Calculated properties

Within PBE, Ge₆SeSnTe₆ in Cm (+1.5% uniaxial strain along [100]) is found to have a hole mass (harmonic mean over directions) of 0.222 m_e. AgO₆SbTi₂ in R3 (-2.25% biaxial strain in the (0001) plane) was studied in LDA+U (remark: doubtful: it relaxed to a cell whose proportions differ from the given one's by over 8%), where its hole mass (harmonic mean over directions) equals 1.577 m_e, its energy relative to the unstrained cell equals 8.467 meV/atom and its mean in-plane stress, positive in tension equals -4.942 GPa. S₅Se₃W₄ in P3m1 (-3% biaxial strain in the (0001) plane) was studied in LDA, where its hole mass (harmonic mean over directions) equals 1.153 m_e. Ge₃O₈Si in Immm (at 6 GPa) was studied in PBEsol, where its hole mass (harmonic mean over directions) equals 1.225 m_e.